{"formula": "orthorhombic YScPd (0 0 1) surface", "sg": "#62", "case": "d_slab = 4.2 Å", "xc": "WC", "density of states within about 0.2 eV of the Fermi level [states/eV per atom]": 0.735}
{"formula": "ScZn2", "sg": "P63/mmc", "case": "(10-10) surface, 9.0 Å film", "xc": "PBEsol", "density of states within about 0.2 eV of the Fermi level [states/eV per atom]": 0.910}
{"formula": "tetragonal Zr₃Ti₂Ag (1 1 0) surface", "sg": "#123", "case": "d_slab = 10.8 Å", "xc": "PBEsol", "density of states within about 0.2 eV of the Fermi level [states/eV per atom]": 1.429}
{"formula": "monoclinic In₄Sn₅ (0 1 0) surface", "sg": "#12", "case": "d_slab = 9.6 Å", "xc": "r2SCAN+SOC", "remark": "doubtful", "density of states within about 0.2 eV of the Fermi level [states/eV per atom]": 0.396}
{"formula": "monoclinic Ru₂Si (0 0 1) surface", "sg": "#12", "case": "d_slab = 21.7 Å", "xc": "HSE06", "density of states within about 0.2 eV of the Fermi level [states/eV per atom]": 0.421}
{"formula": "monoclinic MgAg₈In₂ (1 0 0) surface", "sg": "#12", "case": "d_slab = 13.9 Å", "xc": "r2SCAN", "remark": "doubtful", "density of states within about 0.2 eV of the Fermi level [states/eV per atom]": 0.299}
{"formula": "tetragonal Hf₂Cu₂Ga", "sg": "#127", "xc": "HISS", "density of states within about 0.2 eV of the Fermi level [states/eV per atom]": 0.375}
{"formula": "trigonal PdCo₂NiGe₂ (11-20) surface", "sg": "#156", "case": "d_slab = 4.0 Å", "xc": "EV93", "density of states within about 0.2 eV of the Fermi level [states/eV per atom]": 0.771, "spin polarisation near the Fermi level [%]": -37.02, "largest spin moment on one atom [μB]": 1.689}